{"compound": "Fe2NiB", "space_group": "Pnma", "method": "DFT (PBE)", "enthalpy of formation [eV atom⁻¹]": -0.21}
{"compound": "Y2MnCoPb2", "space_group": "P-4m2", "method": "PET-OMat-S (machine-learned potential)", "enthalpy of formation [eV atom⁻¹]": -0.21}